Within r²SCAN+D3(BJ), Ba2Nb2O7 [No. 12] is found to have a static relative permittivity of 8.0.
SrCa2TeO6 [R-3] was studied in optPBE-vdW, where its V/N equals 14.8 Å3/atom.
Within r²SCAN+D3(BJ), Hf2NbSe2Te4 [No. 156] is found to have a V/N of 27.5 Å3/atom.
Within DFT (LDA), KNa3H2O2Cl2 [Pm] (remark: doubtful: it includes the strain energy of another functional's geometry) is found to have a ΔHf of -1.70 eV/atom.
Within PBEsol+DMFT, Ni2PbO4 [No. 227] is found to have a highest long-lived on-site d-electron moment in the paramagnetic (PM) phase of 1.832 μ_B and a max. d-shell μ_inst of 1.883 μ_B.
InGaAl2O6 [No. 148] (uniaxial [0001] strain of +1%) was studied in DFT-r2SCAN (remark: without LO-TO splitting), where its highest-frequency Γ mode without LO–TO splitting equals 706 cm-1.
BaIrSiO6 [No. 149] (uniaxial [11-20] strain of +2%) was studied in vdW-DF-C09, where its magnetic moment equals 0.14 Bohr magnetons per atom.
Ga3AlAs3N [No. 25] was studied in PET-OMat-S (machine-learned potential), where its V/N equals 19.8 Å3/atom.
Ca2N2S [C2/c] was studied in DFT-PBEsol (remark: without LO-TO splitting), where its highest-frequency Γ mode without LO–TO splitting equals 1577 cm-1.
Within vdW-DF3-opt2, VSi [P213] is found to have a V/N of 13.2 Å3/atom.
Within DFT-PBEsol, LiAgGa2Se4 [No. 82] is found to have a hole eff. mass (directional harmonic avg.) of 0.369 m_0, a G_VRH of 18.01 GPa, an E_VRH of 47.99 GPa, a Γ-point frequency of the computational cell's topmost phonon branch of 337.5 cm-1, an AgGaSe2–LiGaSe2 mixing energy (I-42d endmembers as reference) of -2.230 meV/atom and a polycrystalline Poisson's ratio ν (Hill average) of 0.332.
Within AM05, Lu2Se3 [No. 167] is found to have a ΔHf of -1.74 eV/atom.